- H$_3$PO$_4$-assisted hydrolysis of the Si-Br bond of Si(SiH$_3$)$_3$-Br (cluster model of halogen-etched Si) in water, 1 M etchant, 3 more waters treated explicitly, associative channel: LC-ωPBE-D3(BJ)/SMD//B3LYP-D4 (remark: this method missed its lab check; rough, as its top isn't a saddle) Δ‡G at 25 °C (greatest increase from the reactants or any preceding local minimum) 38.2 kJ/mol, log10(k$_{Eyring}$/s⁻¹) per bond at 25 °C with 1 mol/L etchant 6.1
- a shorted capacitor of tetragonal (P4mm) PbTiO3 (001) between Pt(001) electrodes, 9 cation planes thick, ending in TiO2, fcc Pt strained to fit the film, abrupt single-domain model: PBEsol on r2SCAN+rVV10 geometries (remark: the same calculation in HSE06 missed its lab check; the film is so thin that its interfaces distort its middle; a band edge is near the Fermi level in r2SCAN+rVV10, so carriers may spill into the film) electron Schottky barrier height with polarization pointing away from the interface 0.58 eV, n-type Schottky barrier with polarisation pointing towards the interface -0.03 eV, E$_F$ − E$_V$ at the interface that the polarisation points away from 1.07 eV, hole barrier height for polarization directed toward the interface 1.68 eV
- Ta(CH$_3$)$_3$Cl$_2$* → Ta(CH$_3$)$_2$Cl$_2$* + CH$_3$* on the N-terminated ε-TaN(10-11) surface: harmonic transition-state theory on optB88-vdW//rev-vdW-DF2 (remark: the same calculation in rev-vdW-DF2 missed its lab check on barriers; it probably has a faster way to split; further bonds break past the saddle) log10 k$_f$(200 °C) in s⁻¹ 12.9, log10 k$_f$(300 °C) in s⁻¹ 12.9, log10 k$_f$(400 °C) in s⁻¹ 12.9, log10(k$_{rev}$/s⁻¹) at 300 °C, per site at unit coverages 2.9, base-10 logarithm of the reactive sticking coefficient at 300 °C 0.0
- α-Si3N4 in P31c, La on Si's site, on the 6c site with 4 N neighbours at a mean 1.74 Å: HSE06 (remark: less sure for a partly filled d or f shell; a charge may not be stable; the carriers may be the host's own; the host's gap may be too narrow; not checked against measurements) charge-state transition level (2+/3+) referenced to the VBM 0.16 eV, charge-state transition level (2+/3+) under the CBM 5.97 eV
- α-cristobalite SiO2(101) with 4.9 single silanols per nm², reaction O-H* + B(OEt)3 → O-B(OEt)2* + EtOH (first ligand exchange), 1.63 nm² cell: rev-vdW-DF2//r2SCAN+rVV10 (remark: r2SCAN+rVV10 missed its lab check on barriers; a higher saddle may lie on the way) activation barrier relative to the adsorbed state 0.95 eV, relative energy of the transition state (zero = separated reactants) -0.01 eV, activation energy of the reverse reaction starting from the adsorbed products 0.83 eV, overall activation energy, largest rise from any state to a later one, with desorption included 0.95 eV
- native oxide of tungsten, modeled as amorphous WO$_3$ with 4.1 OH per nm², reaction Ru(dmbd)(CO)3 → C9H9O3Ru* + H* (by C-H scission; Ru(dmbd)(CO)3 = tricarbonyl(2,3-dimethylbutadiene)ruthenium), slab cell with a surface area of 1.46 nm²: r2SCAN+rVV10 (remark: not checked against measurements; one patch of a glass that a learned potential made) reaction energy from the separated reactants to the adsorbed products 0.67 eV
- polar orthorhombic (Pca21) HfO2 with Ce on 12.5% of the cation sites, with the dopants filling adjacent cation planes in turn, normal to the polar phase's b axis, stress-free, Hf28Ce4O64 cell, uniform polarization reversal with the polar and spacer layers swapping roles: PBEsol (remark: not checked against measurements) energy of the switched state relative to the initial state, with the dopant sites unchanged 0.0 meV per formula unit, half of the polarisation reversal 2P_s along the c-axis 47.8 μC cm⁻²
- Rh in Fm-3m, no. 225, isolated 0.67 nm thick (110) slab, 5-atomic-layer slab, ordered O adsorption on the top side at a coverage of 9.8 × 10¹⁴ atoms/cm²: r²SCAN (remark: this method missed its lab check on elements' work functions; magnetic here, unlike the bulk, perhaps spuriously) work function Φ averaged over both faces 4.74 eV
- 2,3-dimethyl-1,3-butadiene adsorbed on hydroxylated α-Al2O3(0001), with 15.3 bridging OH per nm², coverage 0.73 per nm², intact: ωB97M-V//r2SCAN+rVV10 (remark: not checked against measurements) electronic adsorption energy ΔE$_{ads}$, exothermic negative -0.73 eV
- Zr_Mo defect 5.0 Å beneath the Si-terminated surface of tetragonal MoSi$_2$(112): BEEF-vdW on rescaled rev-vdW-DF2 geometries (remark: the same calculation in rev-vdW-DF2 missed its lab check on pure metals) E$_f$(Zr_Mo) with respect to solid Zr and Mo 1.21 eV
- isolated Be⁰–Pt⁰ atom pair, most stable electronic state found, E = 0 for the dissociated atoms: scalar-relativistic LDA (remark: not checked against measurements; lacks spin-orbit coupling, which matters here) two-body interaction energy at 1.3 Å separation 3.438 eV, two-body interaction energy at 1.4 Å separation -0.209 eV, two-body interaction energy at 1.5 Å separation -2.454 eV, two-body interaction energy at 1.6 Å separation -3.768 eV
- C$_2$H$_2$* on Al/Ir-terminated IrAl(110): RPBE//rev-vdW-DF2 (remark: the same calculation in rev-vdW-DF2 missed its lab check on binding energies) harmonic free energy of adsorption at 10 Pa and 200 °C -0.79 eV, harmonic free energy of adsorption at 10 Pa and 300 °C -0.53 eV, harmonic free energy of adsorption at 10 Pa and 400 °C -0.27 eV